DFT results

NdTi5Sb (space group I4/mmm)
functional: r2SCAN
remark: 4f moments left out; the magnetic order is undecided
largest atomic magnetic moment: 0.91 μ_B
μ_0M_s: 0.05 T
abs((N_↑ − N_↓)/(N_↑ + N_↓)) at EF: 15 %
energy gain of the FM state over the most stable alternative spin configuration: -40 meV per magnetic atom

PbHfO4 (space group P2/c)
functional: r2SCAN
calculated density: 9.57 g/cc
cohesive energy (E_coh): 5.78 eV per atom

Cs9MgAs8Cl7 (space group P-42m), start: HSE06
functional: G0W0 from HSE06
lowest direct HSE06+G0W0 bandgap: 2.88 eV
minimum direct gap minus fundamental gap (G0W0 on HSE06): 0.01 eV

MgBe8C3N2 (space group I-4m2)
functional: r²SCAN+rVV10
calculated density: 2.57 g/cc
formation energy ΔEcp relative to the most competing phases: 36 meV/atom
cohesive energy (E_coh): 5.29 eV per atom

FeCoAu2 (space group P4/nmm)
functional: r2SCAN
remark: the magnetic order is undecided
largest atomic magnetic moment: 3.17 μ_B
μ_0M_s: 0.97 T
abs((N_↑ − N_↓)/(N_↑ + N_↓)) at EF: 18 %
energy gain of the FM state over the most stable alternative spin configuration: 0.0 meV per magnetic atom

FeF3 (iron(III) fluoride) (space group Cmcm)
functional: r²SCAN+U
calculated minimum direct band gap: 0.69 eV

FeCo3Ni4Si4 (space group P6_3/mmc)
functional: r2SCAN
spin-spiral energy gain over the lowest collinear state: 0.0 meV per magnetic atom
magnitude of the spin-spiral wave vector q: 0 ° per nm
angular deviation δθ from collinearity for the nearest twisted spin pair in the magnetic spiral: 0.00 degrees

Mn3GeTe (space group P4/nmm)
functional: r²SCAN+rVV10
magnetization M: 0.00 μ_B/atom

Sb2Se2S (space group P-3m1)
functional: r²SCAN+rVV10
modulus of elasticity in shear: 18 GPa
modulus of elasticity: 47 GPa

Sr2ThSe4 (space group P2_1/c)
functional: r2SCAN
enthalpy of formation: -2.19 eV per atom

CuCd3O4 (space group C2/m), start: HSE06
functional: spin-polarised G0W0 from HSE06
HSE06+G0W0 offset of the lowest empty d level above the conduction band minimum: 2.04 eV

CoSn2Si2 (space group P-4m2)
functional: r2SCAN
volume per atom: 18.2 Å3/atom

Zr2TiN4 (space group I-42d)
functional: r2SCAN
volume per atom: 10.7 Å3/atom

Ru3Ge (space group I-4)
functional: r2SCAN
enthalpy of formation: 0.05 eV per atom

V3Fe8Ni12B6 (space group Fm-3m)
functional: r2SCAN
volume per atom: 9.9 Å3/atom

YAl3N4 (space group Pmc21)
functional: r2SCAN
volume per atom: 11.7 Å3/atom

CsOs3W2O14 (space group R-3m)
functional: r²SCAN+U
volume per atom: 18.0 Å3/atom

Al2SeF4 (space group Cmmm)
functional: r²SCAN+rVV10
calculated minimum direct band gap: 1.89 eV

V6ZnIn (001) (space group P4/mmm)
functional: r2SCAN
surface energy: 1.93 J/m^2

LiCuNi3O8 (space group R-3m)
functional: r²SCAN+U
bulk modulus: 76 GPa

LuYCo2C2 (space group P42/mcm)
functional: r2SCAN
calculated density: 7.61 g/cc
formation energy ΔEcp relative to the most competing phases: 3 meV/atom
cohesive energy (E_coh): 5.90 eV per atom
electronic density of states at the Fermi level N(EF): 0.28 per eV per atom

KCaCl3F18 (space group P3)
functional: r2SCAN
magnetization M: 0.00 μ_B/atom

Ni2AlSi (space group P6_3/mmc)
functional: r2SCAN
volume per atom: 12.0 Å3/atom

Li4MnTe3 (space group P-3m1)
functional: r²SCAN+rVV10
largest atomic magnetic moment: 4.37 μ_B
μ_0M_s: 0.00 T
energy gain of the FM state over the most stable alternative spin configuration: -60 meV per magnetic atom